Simulation summary

Formula  Symmetry  System  Theory  Result
Pb5Se2Te3  C2/m  +1% biaxial strain in the (001) plane, other dimensions held  DFT-PBEsol  hole mass (harmonic mean over directions) 0.112 m_e; energy relative to the unstrained cell 2.245 meV/atom; mean in-plane stress, positive in tension 1.141 GPa
huntite-type YSc3B4O12  -  -  DFT-PBE  hole mass (harmonic mean over directions) 2.551 m_e